Calculated properties

Crystal & Symmetry & Case & Theory & Remark & Result \\
\hline
zinc-blende GaAs & F-43m & B on Ga's site next to interstitial H, charge -1, atom: As with 3 Ga at 2.41 to 2.42 Å, 2.2 Å from the defect & r²SCAN ΔSCF & such values missed their lab check; one k-point can split like atoms by about 0.3 eV & As 3d core-level shift relative to the perfect crystal -0.93 eV; initial-state term of ΔE$_B$(As 3d) (defective minus perfect crystal) -0.94 eV; ΔE$_B$(As 3d) due to final-state effects (vs. the pristine host) 0.01 eV \\
α-quartz silicon dioxide & P3$_2$21, trigonal & tin substituting for silicon paired with an interstitial hydrogen atom, charge 0, spin 1/2, about C1 symmetry, nucleus: Si with 4 O at 1.59 to 1.62 Å, 3.3 Å from the atom with the most spin & HSE06 & - & Voronoi atomic spin population ρ 0.005 electrons; s-orbital spin population in the atom's PAW sphere 0.001 electrons; p-projected spin magnetization within the atom's PAW sphere 0.002 electrons; d-projected spin magnetization within the atom's PAW sphere 0.002 electrons \\
protonolysis reaction RhCl3(g) + HCOOH(g) → Rh(HCOO)Cl2(g) + HCl(g) & - & - & CCSD(T)//ωB97X-D3(BJ) & the same calculation in ωB97M-V missed its lab check on activation energies; a ground state's spin is unsure; its basis overbinds saddles with such heavy atoms, so the barrier is probably too low & singlet TS enthalpy relative to isolated reactants (T = 298 K) -19.5 kJ mol⁻¹ \\
gaseous Mo(EtCp)(CO) & - & name: carbonyl(ethylcyclopentadienyl)molybdenum & PBE0-D3(BJ)//ωB97X-D3(BJ) & - & electronic energy of the sextet relative to the doublet 0.10 eV; change in electronic energy from doublet to quartet 0.29 eV \\
gaseous AlMe(NH2) & - & name: amido(methyl)aluminium & PBE0-D3(BJ)//ωB97X-D3(BJ) & not checked against measurements & IE_v 7.37 eV; adiabatic ionization energy 6.46 eV; EA_v 0.54 eV; adiabatic electron affinity (EA_a) 0.83 eV; negative-ion vertical detachment energy 1.06 eV \\
ligand redistribution Si(CH$_3$)$_4$(g) + SiH$_2$Cl$_2$(g) → SiCl(CH$_3$)$_3$(g) + SiH$_2$ClCH$_3$(g) & - & - & transition-state theory with Eckart tunneling on r²SCAN-D4//ωB97X-D3(BJ) & not checked against measurements & log₁₀[k$_∞$(100 °C)/(cm³ molec⁻¹ s⁻¹)] -46.3; log₁₀[k$_∞$(200 °C)/(cm³ molec⁻¹ s⁻¹)] -39.7; log₁₀[k$_∞$(300 °C)/(cm³ molec⁻¹ s⁻¹)] -35.3; log₁₀[k$_∞$(400 °C)/(cm³ molec⁻¹ s⁻¹)] -32.2 \\
the gas-phase dissociative electron attachment e⁻ + CuCp(C2H4) → Cu(C2H4) + Cp⁻ & - & - & B2GP-PLYP-D3(BJ)//ωB97X-D3(BJ) & not checked against measurements & 0 K thermochemical threshold energy 2.19 eV \\
gaseous Ta(NH2)5 & - & name: pentaamidotantalum & binary-encounter-Bethe (BEB) theory on Hartree-Fock orbitals with an ωB97M-V threshold & not checked against measurements; Hartree-Fock's electronic state may differ from DFT's & peak value of the total electron ionisation cross-section Q$_{ion}$ 17.6 Å²; peak position of the electron-impact ionization cross section 78 eV \\
zinc-blende BP & F-43m & interstitial Cr & HSE06 & a lower state may be missing; this method missed its lab check on levels & E$_{ZPL}$ (electron capture, initial charge +1) 1.18 eV; relaxation energy for electron capture in charge state +1 0.10 eV; average phonon energy for electron capture in charge state +1 58 meV; Huang–Rhys factor S (lower bound, electron capture, q = +1) 1.7; classical CC-diagram barrier to nonradiative electron trapping by a defect of charge +1 3.06 eV; emission peak energy for radiative electron capture in charge state +1 1.09 eV \\
elementary step WOF$_3$* + * → WF$_3$* + O* on tetragonal WSi$_2$(112) with Si termination & - & - & r²SCAN+rVV10//rev-vdW-DF2 & the same calculation in rev-vdW-DF2 missed its lab check; a much lower path may exist & E$_{TS}$ − E$_{IS}$, with the adsorbed reactant as initial state 1.48 eV \\
aqueous oxidation of the Si-Si bond of Si(OH)-Si under the dimer of a nine-atom cage cut from Si(100) and capped with H (a cluster model of silicon) by peracetic acid & - & 1 M etchant, +3 explicit H2O, multi-step oxidation & B3LYP-D4/C-PCM & this method missed its lab check & free energy difference at 25 °C between the two points that fix the ωB97M-V barrier (upper minus lower) 79.2 kJ mol⁻¹ \\
bare (001)-oriented monoclinic HfO$_2$ surface & - & ordered monolayer of the phosphonic acid C11H25O3P (R-PO(OH)2 → RPO3H* + H*, R = undecyl, H* on a surface anion), packing density 2.53 molecules/nm², 2 per supercell & r²SCAN+rVV10 on rev-vdW-DF2 geometries & not checked against measurements; protons moved, so the layer isn't quite the equation's product; includes a rearrangement of the surface & reaction energy per molecule relative to the uncoated surface and gas-phase molecules (negative = favorable) -5.06 eV \\
clean W(110) & - & pinacolborane adsorbed, surface cell area 1.13 nm², p = 10 Pa & transition-state theory on r²SCAN+rVV10 & - & log10 of the fractional coverage of physisorbed or chemisorbed intact molecules in equilibrium with the gas at 250 °C, not counting reactions 0.0 \\
gas-phase ion-pair formation e⁻ + AlCl2(Me-amd) → AlCl(Me-amd)⁺ + Cl⁻ + e⁻ & - & Me-amd: N,N'-dimethylacetamidinato & r²SCAN-D4//ωB97X-D3(BJ) & not checked against measurements & 0 K thermochemical threshold energy 7.34 eV \\
Pca21-phase Hf$_{0.5}$Zr$_{0.5}$O$_2$ with yttrium on 6.25% of its cation sites, 1.56% of its O sites vacant to compensate and a further 1.56% vacant without compensation & - & σ = 0, Hf$_{15}$Zr$_{15}$Y$_2$O$_{62}$ SQS (one configuration), homogeneous P reversal through Pbcm, O anions traversing the metal planes & r²SCAN+rVV10 & not checked against measurements & ferroelectric switching barrier 150.3 meV per formula unit; energy of the switched state referenced to the as-built state, dopants staying on the same sites 9.5 meV per formula unit; c-axis spontaneous polarization, half the polarization change on switching 66.5 μC/cm² \\
amorphous In-Ga-Zn-O (In:Ga:Zn = 1:1:2) & - & O atom (bonded to 2 In, 1 Ga and 1 Zn; to 2 In and 1 Ga without the defect; 3.43 Å from the defect) at an O vacancy (charge +2; the missing O was bonded to 3 In and 1 Zn; nearest metals In at 2.1 Å, In at 2.2 Å, Zn at 2.4 Å, In at 2.8 Å and Zn at 3.5 Å) & r2SCAN & such values missed their lab check; a learned potential made the glass; includes a lasting rearrangement of the glass & NQCC C_Q for ¹⁷O 3.65 MHz; η (EFG) 0.72 \\
gallium(III) nitride & - & aluminum substituting for gallium, uncharged defects at 1E20/cm3, 300 K, relaxation-time approx. & HSE06 (partly with r²SCAN force constants) + T-matrix and Boltzmann transport & the same calculation in r2SCAN missed its lab check & frequency below which phonons contribute 50% of κ$_L$ 2.5 THz; phonon mean free path at 50% cumulative thermal conductivity 730 nm \\
hydroxylated monoclinic ZrO2(-111), with 4.5 bridging OH per nm² & - & reaction O-H* + HfCp2Me2 → O-Hf(C5H5)Me2* + CpH (HfCp2Me2 = bis(cyclopentadienyl)dimethylhafnium), 1.33 nm² cell & r²SCAN+rVV10 & not checked against measurements & ΔE, separated reactants → adsorbed products -1.15 eV; overall energy change of reaction from isolated reactants to isolated products -0.53 eV; ΔE$_{rxn}$ (separated reactants → separated products, surface annealed) -0.70 eV; product desorption energy 0.62 eV \\
Si-O bond breaking by HF(aq) plus H$_3$O⁺(aq) in SiO$_2$ modeled as a Si(OSiH$_3$)$_2$(OH)-OH cluster & - & reactants plus 3 explicit H2O, preformed etchant complex conc. 1 M, associative mechanism & ωB97M-V/SMD//B3LYP-D4 & this method missed its lab check & Gibbs free energy of activation ΔG‡ at 25 °C for the greatest climb from the reactants or any previously reached minimum 66.5 kJ mol⁻¹; log10 of the reaction rate per bond in 1/s from the Eyring equation at 25 °C with the preassociated etchant complex at 1 M 1.1 \\
amorphous Al$_2$O$_3$ with 7.2 OH per 100 Å² of surface & - & bis(ethylcyclopentadienyl)ruthenium adsorbed, supercell area of 1.11 nm² & ωB97M-V//r²SCAN+rVV10 & not checked against measurements; includes a surface proton's move; one patch of a glass that a learned potential made; the slab has a lower form & molecular E$_{ads}$, negative for exothermic adsorption -1.24 eV \\
gaseous MnCp(CO)2(PF3) & - & - & ωB97M-V//PBE0-D3(BJ) & - & ground-state spin multiplicity 1 \\
amorphous In$_2$O$_3$ & - & O atom (bonded to 4 In; 3.03 Å from the defect) at an O vacancy holding one H (charge -1; as H on metal; the missing O was bonded to 3 In; nearest metals In at 2.1 Å, In at 2.4 Å, In at 2.5 Å, In at 3.2 Å and In at 3.6 Å) & r2SCAN & such values missed their lab check; a learned potential made the glass; it may ionize in a larger cell; metals trap two of the electrons, and in HSE06 such forms are almost never as stable as charge +1; includes a lasting rearrangement of the glass & NQCC C_Q for ¹⁷O -2.81 MHz; η (EFG) 0.19 \\
amorphous InGaZnO4 & - & O atom (neighbours Ga at 1.85 Å (which has 4 O), Zn at 1.97 Å (5 O), In at 2.12 Å (5 O)), defect-free, quenched sample 3, 1 eV broadening, energy scale calibrated to ZnO's measured peak & LAK with a full core hole on r²SCAN geometries & such values missed their lab check; a learned potential made the glass & E$_{onset}$ (O K-edge, σ = 0.25 Mb) 531.90 eV; absorption-weighted mean photon energy ⟨E⟩ at the O K edge from 528 to 548 eV 538.48 eV; O K-edge XAS peak position (1st of 3 peaks) 534.1 eV; position of the 2nd of 3 oxygen K-edge absorption peaks 539.6 eV; photon energy at the 3rd of 3 O K-edge absorption maxima 545.4 eV \\
vacant O site near the interface of (001)-oriented monoclinic HfO$_2$ on amorphous SiO$_2$ & - & 0.8 Å from interface 2 on the m-HfO$_2$ side, 2-fold Hf-coordinated site & r2SCAN & one site in one model; the same calculation in HSE06 missed its lab check & effective U for charge state +1 0.62 eV; effective U for charge state 0 1.10 eV \\